Relaxed structures from a DFT study of an O vacancy near the interface of amorphous La2O3 on amorphous HfO2

They can include metastable forms and reference structures, such as a clean host or a free molecule. Learned potentials proposed many of the starting structures, and made any amorphous part.

A periodic cell (Hf40La36O133), relaxed in r2SCAN:
209
Lattice="11 0 0 0 11 0 0 0 24.8596" pbc="T T T"
La 1.992 9.152 0.092
La 1.232 4.689 0.313
O 4.436 6.153 0.301
Hf 9.679 7.102 0.346
O 8.294 2.162 0.364
O 0.602 7.347 0.858
La 7.623 10.541 0.918
O 0.727 10.812 0.874
La 4.374 1.936 1.099
O 0.329 3.012 1.498
La 7.591 4.351 1.468
O 8.886 8.51 1.451
O 5.923 8.568 1.582
O 9.517 5.617 1.723
O 2.909 8.538 2.065
O 6.019 0.594 2.262
O 3.72 3.798 2.361
La 4.042 6.004 2.842
La 0.762 0.786 2.968
O 3.255 0.829 3.125
O 6.383 5.708 3.052
La 4.569 9.782 3.232
La 0.796 7.961 3.323
O 9.49 0.141 3.394
La 7.702 7.703 3.419
O 8.163 3.466 3.543
La 10.605 4.27 3.681
O 1.581 5.867 3.766
La 7.571 1.224 4.012
O 0.973 2.575 4.54
La 3.459 2.77 4.532
O 9.74 7.836 4.467
O 6.62 9.417 4.516
O 1.107 10.015 4.479
O 4.284 4.938 5.039
O 3.882 8.199 4.998
O 5.767 2.253 5.263
La 6.606 4.503 5.29
La 9.879 10.068 5.69
O 7.33 6.656 5.817
O 10.012 4.367 5.872
O 8.491 0.914 6.199
La 2.659 10.458 6.24
La 2.611 6.397 6.317
O 0.685 7.675 6.509
La 9.615 6.563 6.623
La 5.688 8.228 6.556
O 2.829 1.926 6.743
La 0.484 2.62 6.908
O 5.075 10.46 7.128
O 0.571 10.872 7.192
La 6.569 1.229 7.417
O 1.668 4.556 7.64
O 9.106 8.831 7.655
O 6.465 3.546 7.923
O 4.337 5.853 7.879
O 3.07 8.707 7.854
La 3.908 3.508 8.252
La 0.655 8.84 8.547
O 9.61 6.03 8.947
O 5.918 8.128 9.106
O 0.473 2.401 9.326
La 4.369 9.987 9.393
O 7.41 0.241 9.534
O 4.482 1.395 9.542
La 7.689 4.832 9.549
La 8.06 8.926 9.695
La 0.573 4.957 9.907
La 3.979 6.637 9.969
O 1.7 7.099 10.013
O 2.09 10.341 10.013
La 9.701 0.989 10.182
O 2.884 4.07 10.356
O 10.241 9.616 10.409
O 9.034 3.333 10.533
La 2.131 1.467 10.688
O 5.872 4.124 11.114
La 6.149 1.805 11.291
O 3.919 8.6 11.565
O 7.851 5.948 11.737
La 1.313 8.867 11.778
O 8.365 1.175 12.145
O 0.096 1.362 12.208
O 4.414 5.912 12.342
O 10.797 7.1 12.349
O 7.63 9.545 12.329
O 3.859 1.659 12.354
O 0.919 4.646 12.411
La 3.146 3.935 12.763
Hf 6.362 5.167 12.82
La 9.605 3.251 12.864
La 8.677 7.676 13.086
O 2.038 10.73 13.224
O 7.19 3.321 13.338
Hf 4.237 7.716 13.326
O 6.027 0.782 13.601
O 2.23 7.486 13.579
Hf 8.034 10.971 13.632
O 6.234 7.205 13.672
Hf 0.733 6.169 13.814
Hf 3.871 0.388 13.991
Hf 0.41 0.593 14.126
O 9.873 9.889 14.118
O 4.421 9.457 14.413
O 5.218 4.388 14.472
O 9.587 1.537 14.551
O 1.345 2.282 14.629
O 10.587 4.562 14.724
O 7.899 5.834 14.812
O 2.381 5.032 14.876
Hf 6.285 2.472 14.953
O 10.313 7.243 15.015
O 4.189 2.013 15.062
O 7.651 8.977 15.429
O 4.46 7.07 15.477
O 7.496 0.79 15.669
Hf 6.57 7.125 15.748
O 2.722 10.881 15.9
Hf 1.124 3.713 15.969
O 8.065 3.356 16.071
Hf 4.122 4.895 16.109
Hf 9.718 8.919 16.052
O 10.987 0.024 16.193
Hf 9.363 5.407 16.15
Hf 3.961 9.106 16.399
O 5.127 0.037 16.475
Hf 9.289 1.443 16.668
O 5.451 3.029 16.868
O 2.908 3.436 16.871
O 0.377 5.671 16.898
O 8.669 7.175 17.03
Hf 6.835 10.272 17.032
Hf 3.771 1.535 17.163
O 10.681 2.909 17.165
O 5.936 5.577 17.187
O 2.237 8.373 17.165
O 5.761 8.463 17.216
O 8.836 10.432 17.43
Hf 1.454 10.34 17.539
O 3.334 6.044 17.618
O 10.856 8.908 17.723
Hf 7.098 3.664 17.887
O 1.855 1.369 18.042
O 8.737 4.88 18.074
O 7.902 1.814 18.198
Hf 1.427 6.623 18.282
O 3.5 10.3 18.26
Hf 4.827 6.245 18.938
O 1.43 4.508 18.994
O 6.252 10.334 18.978
O 10.122 1.031 19.125
O 4.621 1.699 19.134
Hf 0.584 2.628 19.162
Hf 8.931 6.511 19.187
O 8.493 8.473 19.205
Hf 9.867 9.99 19.321
O 0.941 10.278 19.553
O 10.881 6.967 19.668
O 4.5 4.551 19.812
O 7.058 3.391 19.89
Hf 4.475 10.8 19.938
O 2.739 6.643 20.066
Hf 6.725 8.647 20.134
O 4.892 7.824 20.156
O 9.952 3.282 20.307
Hf 8.451 1.832 20.35
O 1.736 2.604 20.828
Hf 5.277 2.828 20.796
Hf 2.447 4.678 20.805
O 8.47 10.708 20.771
O 3.169 9.599 21.103
O 10.355 9.104 21.248
O 9.083 5.84 21.273
O 5.719 9.948 21.398
O 0.664 5.194 21.497
Hf 1.249 9.917 21.465
O 6.712 1.645 21.646
O 4.12 1.047 21.652
O 7.569 7.928 21.779
Hf 10.84 7.009 21.94
Hf 3.649 7.626 21.855
O 3.743 3.503 22.009
Hf 10.125 4.021 22.266
O 6.137 4.213 22.308
O 9.103 2.169 22.404
O 1.556 8.104 22.439
Hf 7.376 5.925 22.487
Hf 8.584 9.543 22.539
O 3.005 5.833 22.582
O 1.112 0.422 22.668
O 5.401 6.656 22.715
Hf 2.494 2.006 22.802
Hf 5.018 10.703 23.124
O 0.662 3.112 23.352
O 8.416 4.374 23.417
O 9.712 8.059 23.37
Hf 7.273 2.548 23.491
Hf 4.529 4.76 23.615
O 4.134 8.808 23.643
O 10.63 5.726 23.658
O 6.721 9.418 23.827
O 9.092 10.723 23.964
O 3.378 0.566 24.119
O 6.076 0.971 24.209
O 3.09 3.376 24.36
O 7.447 6.613 24.455
La 10.496 1.422 24.566
Hf 5.713 7.729 24.655
O 5.868 3.616 24.771

A periodic cell (Hf40La36O133, charge +1, net moment 1 μB), relaxed in r2SCAN:
209
Lattice="11 0 0 0 11 0 0 0 24.8596" pbc="T T T"
La 2.008 9.141 0.114
O 4.421 6.168 0.298
O 8.307 2.159 0.36
La 1.245 4.666 0.366
Hf 9.697 7.093 0.387
O 0.615 7.345 0.883
La 7.642 10.547 0.944
O 0.737 10.804 0.87
La 4.368 1.949 1.113
O 0.333 2.988 1.503
La 7.591 4.352 1.491
O 8.89 8.503 1.467
O 5.928 8.596 1.591
O 9.537 5.593 1.73
O 2.924 8.533 2.079
O 6.024 0.609 2.26
O 3.664 3.817 2.341
La 4.032 6.015 2.856
La 0.748 0.785 2.968
O 6.374 5.713 3.049
O 3.251 0.843 3.106
La 4.569 9.799 3.248
O 9.465 0.138 3.36
La 7.69 7.712 3.441
La 0.806 7.965 3.363
O 8.158 3.474 3.56
La 10.597 4.269 3.706
O 1.574 5.862 3.791
La 7.565 1.231 4.022
O 0.957 2.567 4.546
La 3.44 2.775 4.531
O 9.734 7.841 4.471
O 6.611 9.43 4.527
O 1.102 10.031 4.49
O 4.275 4.935 5.035
O 3.869 8.197 4.995
O 5.747 2.253 5.26
La 6.592 4.503 5.309
La 9.872 10.075 5.698
O 7.323 6.66 5.819
O 10.008 4.369 5.889
O 8.494 0.924 6.203
La 2.602 6.393 6.319
La 2.651 10.46 6.257
O 0.683 7.688 6.495
La 9.609 6.569 6.624
La 5.668 8.222 6.564
O 2.818 1.925 6.741
La 0.472 2.615 6.914
O 5.063 10.457 7.131
O 0.561 10.875 7.206
La 6.559 1.224 7.414
O 1.663 4.558 7.645
O 9.109 8.836 7.652
O 6.461 3.546 7.907
O 4.345 5.85 7.868
O 3.075 8.692 7.864
La 3.905 3.507 8.244
La 0.651 8.835 8.546
O 9.601 6.042 8.948
O 5.915 8.122 9.108
O 0.461 2.404 9.33
La 4.371 9.987 9.398
O 7.399 0.233 9.529
O 4.482 1.398 9.533
La 7.681 4.831 9.531
La 8.058 8.916 9.688
La 0.57 4.962 9.896
La 3.978 6.641 9.953
O 1.696 7.096 10.011
O 2.087 10.338 10.007
La 9.694 0.978 10.162
O 2.877 4.066 10.35
O 10.238 9.608 10.413
O 9.001 3.312 10.518
La 2.125 1.465 10.672
O 5.863 4.129 11.1
La 6.151 1.809 11.271
O 3.912 8.601 11.563
O 7.86 5.934 11.736
La 1.312 8.86 11.769
O 8.365 1.167 12.133
O 0.093 1.359 12.204
O 3.854 1.657 12.344
O 4.412 5.913 12.333
O 10.794 7.091 12.342
O 7.623 9.537 12.322
O 0.909 4.636 12.407
La 3.143 3.937 12.732
La 9.6 3.25 12.838
Hf 6.359 5.167 12.803
La 8.677 7.671 13.072
O 2.034 10.724 13.223
O 7.188 3.32 13.324
Hf 4.232 7.714 13.317
O 6.026 0.783 13.594
O 2.228 7.472 13.578
Hf 8.026 10.964 13.613
O 6.231 7.206 13.665
Hf 0.729 6.159 13.804
Hf 3.865 0.392 13.975
Hf 0.401 0.586 14.105
O 9.861 9.887 14.124
O 4.418 9.458 14.404
O 9.579 1.539 14.537
O 5.223 4.386 14.461
O 1.336 2.266 14.641
O 10.584 4.553 14.728
O 7.882 5.833 14.818
Hf 6.283 2.469 14.932
O 2.379 5.013 14.876
O 10.307 7.236 15.005
O 4.185 2.017 15.053
O 7.638 8.973 15.437
O 4.463 7.067 15.48
O 7.493 0.787 15.665
Hf 6.559 7.129 15.739
O 2.718 10.886 15.897
Hf 1.112 3.699 15.967
Hf 9.709 8.9 16.05
O 8.072 3.358 16.061
Hf 4.116 4.862 16.08
Hf 9.348 5.401 16.14
O 10.976 0.03 16.198
Hf 3.968 9.121 16.385
O 5.127 0.036 16.46
Hf 9.294 1.433 16.629
O 5.455 3.029 16.854
O 2.902 3.421 16.868
O 0.352 5.677 16.908
O 8.683 7.175 17.029
Hf 6.839 10.277 17.015
Hf 3.763 1.532 17.153
O 10.676 2.885 17.181
O 5.923 5.589 17.229
O 2.249 8.38 17.162
O 5.755 8.462 17.234
Hf 1.449 10.345 17.53
O 8.837 10.431 17.451
O 3.285 6.018 17.573
O 10.857 8.886 17.717
Hf 7.109 3.639 17.874
O 1.844 1.362 18.055
O 8.726 4.889 18.078
O 7.943 1.817 18.203
Hf 1.424 6.656 18.239
O 3.499 10.325 18.249
Hf 4.739 6.253 18.884
O 1.425 4.509 18.992
O 6.226 10.387 18.958
O 4.609 1.737 19.133
Hf 0.577 2.633 19.173
Hf 9.033 6.5 19.2
O 8.488 8.425 19.211
O 10.132 0.999 19.263
Hf 9.874 9.964 19.337
O 0.947 10.232 19.541
O 10.917 6.967 19.665
O 4.513 4.569 19.787
O 7.068 3.415 19.883
Hf 4.451 10.845 19.928
O 2.791 6.669 20.007
O 5.043 7.738 20.194
Hf 6.754 8.782 20.156
O 9.939 3.307 20.303
Hf 8.453 1.83 20.363
O 1.737 2.628 20.834
Hf 5.291 2.854 20.796
Hf 2.454 4.69 20.785
O 8.386 10.612 20.757
O 3.184 9.567 21.048
O 9.076 5.86 21.265
O 10.364 9.101 21.272
O 5.698 9.985 21.393
O 0.676 5.205 21.494
Hf 1.269 9.905 21.459
O 6.71 1.655 21.643
O 4.109 1.056 21.654
O 7.552 7.901 21.754
Hf 3.704 7.636 21.854
O 3.755 3.52 21.998
Hf 10.865 7.008 21.99
Hf 10.146 4.014 22.269
O 6.161 4.243 22.304
O 9.11 2.16 22.394
O 1.578 8.103 22.443
O 3.042 5.854 22.531
O 1.139 0.422 22.649
Hf 7.403 5.938 22.564
Hf 8.575 9.513 22.576
Hf 2.498 2.022 22.798
O 5.433 6.663 22.753
Hf 5.018 10.731 23.138
O 0.668 3.11 23.358
O 8.449 4.37 23.432
O 9.684 8.02 23.387
Hf 7.286 2.551 23.504
Hf 4.537 4.771 23.617
O 4.147 8.822 23.633
O 10.656 5.727 23.666
O 6.735 9.412 23.823
O 9.105 10.714 23.968
O 3.389 0.583 24.125
O 6.092 0.976 24.215
O 3.097 3.392 24.35
O 7.449 6.606 24.51
La 10.511 1.41 24.566
Hf 5.71 7.74 24.68
O 5.879 3.628 24.762

A periodic cell (Hf40La36O133, charge -1, net moment 1 μB), relaxed in r2SCAN:
209
Lattice="11 0 0 0 11 0 0 0 24.8596" pbc="T T T"
La 1.974 9.141 0.113
O 8.234 2.134 0.315
La 1.229 4.688 0.306
Hf 9.65 7.077 0.338
O 4.413 6.093 0.375
O 0.563 7.35 0.876
La 7.589 10.507 0.86
O 0.719 10.822 0.894
La 4.363 1.913 1.106
La 7.571 4.318 1.439
O 8.861 8.507 1.433
O 0.288 3.003 1.521
O 5.895 8.519 1.621
O 9.469 5.625 1.749
O 2.9 8.494 2.096
O 6.002 0.558 2.21
O 3.774 3.752 2.404
La 4.045 5.985 2.872
La 0.766 0.785 2.98
O 6.39 5.677 3.071
O 3.257 0.807 3.156
La 4.559 9.75 3.238
La 0.789 7.935 3.326
O 9.507 0.139 3.428
La 7.701 7.68 3.398
O 8.156 3.42 3.52
La 10.584 4.243 3.672
O 1.58 5.839 3.768
La 7.554 1.179 3.993
O 9.73 7.828 4.471
O 6.627 9.41 4.508
O 1.112 9.992 4.478
O 0.977 2.57 4.561
La 3.467 2.759 4.556
O 3.903 8.162 5.005
O 4.292 4.919 5.079
O 5.778 2.233 5.261
La 6.632 4.481 5.275
La 9.877 10.057 5.683
O 7.33 6.639 5.825
O 9.979 4.35 5.87
O 8.469 0.89 6.182
La 2.655 10.467 6.231
La 2.616 6.396 6.337
O 0.68 7.661 6.516
La 9.614 6.551 6.625
La 5.707 8.228 6.554
O 2.833 1.924 6.774
La 0.488 2.626 6.924
O 5.08 10.461 7.123
O 0.572 10.87 7.181
La 6.573 1.232 7.418
O 1.671 4.553 7.651
O 9.097 8.822 7.661
O 3.045 8.734 7.841
O 6.479 3.548 7.934
O 4.33 5.865 7.909
La 3.919 3.517 8.272
La 0.646 8.844 8.546
O 9.639 6.013 8.945
O 5.907 8.159 9.098
O 0.467 2.404 9.341
La 4.348 10 9.381
O 7.439 0.286 9.546
O 4.498 1.401 9.545
La 7.708 4.844 9.558
La 8.044 8.965 9.698
La 0.58 4.957 9.947
La 3.992 6.639 9.999
O 1.716 7.114 10.019
O 2.076 10.367 10.014
La 9.714 1.022 10.25
O 2.887 4.039 10.38
O 10.238 9.624 10.42
O 9.077 3.4 10.616
La 2.151 1.498 10.707
O 5.867 4.162 11.102
La 6.166 1.833 11.301
O 3.929 8.625 11.558
O 7.753 6.082 11.656
La 1.301 8.909 11.776
O 8.372 1.211 12.189
O 0.116 1.407 12.243
O 10.807 7.093 12.319
O 7.657 9.593 12.305
O 3.899 1.667 12.354
O 0.966 4.662 12.433
O 4.396 5.928 12.371
La 3.166 3.918 12.841
Hf 6.354 5.217 12.814
La 9.597 3.269 12.96
La 8.702 7.715 13.033
O 2.07 10.781 13.202
O 7.159 3.361 13.296
Hf 4.23 7.755 13.326
O 6.045 0.794 13.624
O 2.225 7.557 13.573
O 6.228 7.255 13.669
Hf 8.044 10.972 13.671
Hf 0.771 6.198 13.798
Hf 3.899 0.396 14.002
O 9.954 9.921 14.061
Hf 0.461 0.628 14.151
O 4.424 9.47 14.423
O 5.219 4.443 14.509
O 9.596 1.505 14.577
O 1.323 2.358 14.659
O 10.624 4.638 14.744
O 7.976 5.886 14.713
Hf 6.269 2.512 14.928
O 2.39 5.116 14.894
O 4.16 2.056 15.03
O 10.382 7.318 15.008
O 7.676 9.15 15.284
O 4.42 7.101 15.481
O 7.487 0.864 15.726
Hf 6.639 7.194 15.704
O 8.126 3.336 15.948
O 2.69 10.887 15.887
Hf 1.128 3.792 16.028
Hf 9.716 9.011 16.002
Hf 4.104 5.083 16.141
Hf 9.458 5.636 16.126
O 10.974 0.064 16.203
O 5.096 0.085 16.448
Hf 3.948 9.112 16.42
Hf 9.319 1.453 16.682
O 5.513 2.99 16.85
O 2.944 3.522 16.869
O 0.445 5.713 16.93
O 8.576 7.357 16.857
O 6.068 5.609 17.046
Hf 6.816 10.312 17.003
Hf 3.779 1.599 17.142
O 5.799 8.532 17.085
O 10.709 2.902 17.194
O 2.243 8.371 17.22
O 8.805 10.475 17.46
Hf 1.467 10.36 17.56
Hf 7.198 3.696 17.718
O 10.842 8.963 17.674
O 3.532 6.086 17.856
O 1.88 1.396 18.046
O 8.791 4.994 17.975
O 3.513 10.326 18.271
O 7.985 1.996 18.39
Hf 1.51 6.61 18.417
O 1.434 4.516 19.039
Hf 5.314 6.006 19.016
O 6.238 10.313 18.951
O 10.229 0.943 19.119
O 4.586 1.77 19.113
Hf 0.609 2.63 19.176
Hf 8.785 6.439 19.347
O 8.481 8.435 19.276
Hf 9.918 9.865 19.315
O 6.447 4.234 19.491
O 10.77 6.991 19.64
O 1.003 10.17 19.565
Hf 4.501 10.861 19.941
O 4.178 4.768 20.101
Hf 6.643 8.541 20.09
O 4.809 7.617 20.18
O 9.954 3.248 20.335
Hf 8.636 1.675 20.398
O 2.3 6.777 20.365
Hf 5.177 3.033 20.688
O 8.554 10.694 20.809
O 1.725 2.583 20.859
Hf 2.342 4.66 20.941
O 3.231 9.609 21.195
O 6.819 1.985 21.26
O 9.055 5.806 21.335
O 10.387 9.085 21.271
O 5.75 9.974 21.361
O 0.511 5.146 21.49
Hf 1.284 9.904 21.5
O 4.147 1.062 21.658
O 7.48 7.93 21.819
Hf 10.892 7.003 21.9
Hf 3.568 7.545 21.86
O 3.707 3.464 22.092
Hf 10.079 4.008 22.336
O 6.096 4.209 22.314
O 9.104 2.103 22.454
Hf 7.324 5.943 22.476
Hf 8.578 9.475 22.521
O 1.513 8.167 22.586
O 1.086 0.419 22.675
O 2.879 5.783 22.738
Hf 2.502 1.96 22.848
O 5.312 6.6 22.775
Hf 4.949 10.597 23.083
O 9.659 7.951 23.32
Hf 7.231 2.558 23.411
O 0.648 3.093 23.372
O 8.365 4.359 23.44
Hf 4.499 4.733 23.65
O 10.632 5.676 23.708
O 4.088 8.744 23.686
O 6.652 9.38 23.852
O 6.087 0.955 23.973
O 9.115 10.628 23.969
O 3.36 0.512 24.139
O 3.059 3.317 24.426
O 7.397 6.593 24.495
La 10.457 1.398 24.579
Hf 5.663 7.683 24.688
O 5.839 3.567 24.768

A periodic cell (Hf40La36O133, charge +2), relaxed in HSE06:
209
Lattice="11 0 0 0 11 0 0 0 24.8596" pbc="T T T"
La 2.052 9.106 0.138
O 4.407 6.149 0.268
O 8.337 2.121 0.358
Hf 9.722 7.062 0.443
La 1.324 4.541 0.484
O 0.615 7.389 0.925
O 0.785 10.782 0.885
La 7.639 10.52 0.956
La 4.38 1.934 1.121
O 0.32 2.901 1.518
La 7.616 4.344 1.496
O 8.89 8.473 1.498
O 5.933 8.612 1.577
O 9.548 5.575 1.783
O 2.955 8.466 2.091
O 6.031 0.612 2.251
O 3.501 3.829 2.278
La 3.993 5.994 2.833
La 0.738 0.773 2.983
O 6.339 5.697 3.015
O 3.262 0.84 3.117
La 4.565 9.781 3.236
O 9.453 0.162 3.385
La 0.768 7.966 3.356
La 7.673 7.691 3.46
O 8.14 3.488 3.571
La 10.587 4.263 3.746
O 1.543 5.884 3.81
La 7.546 1.261 4.021
O 0.947 2.558 4.55
La 3.409 2.775 4.521
O 9.713 7.857 4.502
O 6.552 9.377 4.502
O 1.076 10.008 4.479
O 4.236 4.934 4.985
O 3.82 8.266 5.041
O 5.728 2.285 5.251
La 6.537 4.534 5.279
La 9.845 10.088 5.675
O 7.282 6.675 5.807
O 10.032 4.388 5.896
O 8.396 0.876 6.183
La 2.651 10.496 6.221
La 2.546 6.418 6.297
O 0.633 7.627 6.594
La 5.624 8.259 6.553
O 2.808 1.986 6.743
La 9.554 6.577 6.656
La 0.463 2.643 6.923
O 5.072 10.507 7.135
O 0.548 10.925 7.148
La 6.522 1.279 7.413
O 1.654 4.572 7.647
O 9.126 8.839 7.647
O 4.286 5.931 7.833
O 6.4 3.619 7.883
O 3.012 8.843 7.856
La 3.889 3.575 8.213
La 0.614 8.954 8.518
O 9.501 5.878 8.959
O 5.857 8.173 9.098
O 0.273 2.498 9.339
La 4.321 10.088 9.389
O 4.459 1.485 9.533
O 7.335 0.279 9.576
La 7.571 4.798 9.562
La 7.988 9.021 9.633
La 0.594 5.047 9.827
La 3.978 6.74 9.924
O 1.682 7.145 9.956
O 2.042 10.437 10.014
La 9.603 1.001 10.268
O 2.816 4.122 10.302
O 10.188 9.63 10.406
La 2.047 1.572 10.587
O 8.479 3.053 10.614
O 5.763 4.189 11.169
La 6.157 1.893 11.294
O 3.862 8.659 11.508
La 1.331 8.832 11.709
O 8.018 5.657 11.943
O 0.004 1.534 12.131
O 7.498 9.356 12.151
O 3.71 1.785 12.296
O 4.425 6.03 12.296
O 0.821 4.631 12.429
O 10.794 7.117 12.36
O 8.409 1.096 12.451
La 3.15 4.06 12.63
La 9.383 3.395 12.846
Hf 6.299 5.19 12.896
La 8.689 7.59 13.026
O 1.835 10.654 13.195
Hf 4.248 7.831 13.301
O 7.06 3.295 13.379
O 2.274 7.395 13.51
O 5.872 0.809 13.57
O 6.244 7.235 13.625
Hf 7.646 10.705 13.569
Hf 0.748 6.156 13.801
Hf 0.202 0.589 13.888
Hf 3.546 0.623 13.956
O 9.726 10.022 14.042
O 4.271 9.687 14.273
O 1.718 1.969 14.388
O 5.143 4.509 14.518
O 10.184 2.146 14.813
O 10.609 4.733 14.929
O 2.263 4.833 14.866
O 7.843 5.803 14.851
Hf 6.258 2.391 14.989
O 10.405 7.346 15.033
O 4.208 2.151 15.102
O 7.518 9.192 15.223
O 4.46 7.368 15.434
O 7.669 0.803 15.513
Hf 0.955 3.298 15.634
Hf 6.542 7.193 15.711
O 2.787 0.027 15.958
Hf 9.689 9.058 15.957
O 7.981 3.247 16.109
Hf 3.923 4.658 16.101
O 10.992 10.976 16.092
Hf 9.363 5.777 16.231
Hf 4.065 9.284 16.273
O 5.29 0.217 16.454
Hf 9.294 1.527 16.624
O 8.454 7.505 16.684
O 2.659 3.251 16.848
O 5.378 3.101 16.954
O 2.33 8.53 17.023
Hf 6.914 10.319 17.033
Hf 3.804 1.528 17.209
O 5.817 8.593 17.169
O 10.797 2.776 17.304
O 5.841 5.652 17.261
O 3.068 6.011 17.448
O 0.012 5.998 17.504
Hf 1.457 10.374 17.462
O 8.914 10.493 17.451
O 10.919 8.817 17.616
Hf 7.123 3.725 17.87
O 8.687 5.047 18.093
O 1.903 1.232 18.22
Hf 1.411 7.158 18.242
O 3.599 10.355 18.2
O 8.059 1.879 18.259
Hf 4.55 6.21 18.774
O 6.278 10.403 18.979
O 1.123 4.408 19.138
O 8.489 8.355 19.122
O 4.631 1.72 19.177
Hf 0.623 2.381 19.238
Hf 10.242 5.298 19.441
Hf 9.867 9.731 19.36
O 0.994 9.958 19.464
O 10.203 0.875 19.553
O 4.378 4.518 19.704
O 7.045 3.42 19.866
O 2.79 6.721 19.898
O 0.099 7.111 19.887
Hf 4.499 10.809 19.922
O 5.269 7.503 20.113
Hf 6.885 8.765 20.112
O 9.922 3.374 20.256
Hf 8.44 1.765 20.39
Hf 5.312 2.849 20.785
Hf 2.455 4.66 20.771
O 8.328 10.486 20.768
O 1.79 2.613 20.882
O 3.215 9.472 20.938
O 0.612 5.174 21.443
O 9.196 5.717 21.367
O 10.385 9.136 21.381
O 5.653 9.845 21.393
Hf 1.312 9.859 21.43
O 6.721 1.621 21.628
O 4.135 1.004 21.669
O 7.612 7.821 21.729
Hf 3.838 7.646 21.798
O 3.788 3.511 21.988
Hf 10.901 7.036 22.074
O 6.219 4.237 22.304
O 9.118 2.188 22.368
Hf 10.168 4.015 22.432
O 3.106 5.857 22.386
O 1.626 8.116 22.479
O 1.22 0.387 22.617
Hf 7.473 5.926 22.605
Hf 8.565 9.456 22.607
Hf 2.55 1.983 22.81
O 5.487 6.644 22.768
Hf 5.054 10.7 23.134
O 0.709 3.057 23.418
O 9.641 7.929 23.422
Hf 7.304 2.526 23.537
O 8.479 4.357 23.563
Hf 4.572 4.759 23.599
O 4.168 8.794 23.609
O 10.774 5.678 23.738
O 6.747 9.382 23.826
O 9.112 10.677 23.98
O 3.448 0.562 24.155
O 6.129 0.951 24.209
O 3.144 3.375 24.333
La 10.546 1.331 24.576
O 7.447 6.577 24.551
Hf 5.719 7.712 24.691
O 5.893 3.609 24.762
